Simulation summary

When SrCu2Al3 [P6/mmm] is calculated with r²SCAN, the rms group velocity of electrons at the Fermi energy is 8.57 10⁵ m/s, the intraband plasma frequency for a-axis polarisation is 5.32 eV, the ħω_p,b is 5.32 eV and the plasma energy along the c direction is 5.28 eV. We ran r²SCAN on Zr4TaAl3 [I4/mcm] and found that its rms group velocity of electrons at the Fermi energy is 1.88 10⁵ m/s, its intraband plasma frequency for a-axis polarisation is 1.56 eV, its ħω_p,b is 1.56 eV and its plasma energy along the c direction is 1.80 eV. We ran r²SCAN on cubic CuBe [Pm$\bar{3}$m] and found that its rms group velocity of electrons at the Fermi energy is 12.16 10⁵ m/s, its intraband plasma frequency for a-axis polarisation is 9.73 eV, its ħω_p,b is 9.73 eV and its plasma energy along the c direction is 9.73 eV. We ran r²SCAN on tetragonal MnGaAl [P4/nmm] and found that its rms group velocity of electrons at the Fermi energy is 6.57 10⁵ m/s, its intraband plasma frequency for a-axis polarisation is 5.87 eV, its ħω_p,b is 5.87 eV and its plasma energy along the c direction is 2.32 eV. We ran r²SCAN on monoclinic Ni$_{3}$RhSi$_{4}$ [Pm] and found that its rms group velocity of electrons at the Fermi energy is 5.93 10⁵ m/s, its intraband plasma frequency for a-axis polarisation is 4.76 eV, its ħω_p,b is 4.73 eV and its plasma energy along the c direction is 2.97 eV. We ran r²SCAN on tetragonal Gd$_{2}$MgIr$_{2}$ [P4/mbm] and found that its rms group velocity of electrons at the Fermi energy is 3.11 10⁵ m/s, its intraband plasma frequency for a-axis polarisation is 2.43 eV, its ħω_p,b is 2.43 eV and its plasma energy along the c direction is 2.14 eV. When Fe3Co7 [C2/m] is calculated with r²SCAN, the rms group velocity of electrons at the Fermi energy is 5.58 10⁵ m/s, the intraband plasma frequency for a-axis polarisation is 7.03 eV, the ħω_p,b is 7.05 eV and the plasma energy along the c direction is 7.28 eV. When tetragonal Rh$_{5}$InAl$_{4}$ [P4/mmm] is calculated with r²SCAN, the rms group velocity of electrons at the Fermi energy is 6.66 10⁵ m/s, the intraband plasma frequency for a-axis polarisation is 4.66 eV, the ħω_p,b is 4.66 eV and the plasma energy along the c direction is 4.51 eV. When tetragonal ErPt$_{2}$Cu [P4/mmm] is calculated with r²SCAN, the rms group velocity of electrons at the Fermi energy is 7.91 10⁵ m/s, the intraband plasma frequency for a-axis polarisation is 3.66 eV, the ħω_p,b is 3.66 eV and the plasma energy along the c direction is 4.10 eV. When orthorhombic SrNiAl$_{4}$ [Pmma] is calculated with r²SCAN, the rms group velocity of electrons at the Fermi energy is 5.29 10⁵ m/s, the intraband plasma frequency for a-axis polarisation is 2.96 eV, the ħω_p,b is 3.34 eV and the plasma energy along the c direction is 3.54 eV. When trigonal Mn$_{2}$Fe$_{3}$Al$_{4}$ [P$\bar{3}$m1] is calculated with r²SCAN, the rms group velocity of electrons at the Fermi energy is 4.95 10⁵ m/s, the intraband plasma frequency for a-axis polarisation is 5.19 eV, the ħω_p,b is 5.19 eV and the plasma energy along the c direction is 5.14 eV. When MnIr4 [I4/m] is calculated with r²SCAN, the rms group velocity of electrons at the Fermi energy is 3.14 10⁵ m/s, the intraband plasma frequency for a-axis polarisation is 3.70 eV, the ħω_p,b is 3.70 eV and the plasma energy along the c direction is 4.12 eV. We ran r²SCAN on ThCr2Si2-type SmCo2Si2 and found that its rms group velocity of electrons at the Fermi energy is 4.61 10⁵ m/s, its intraband plasma frequency for a-axis polarisation is 3.42 eV, its ħω_p,b is 3.42 eV and its plasma energy along the c direction is 5.12 eV.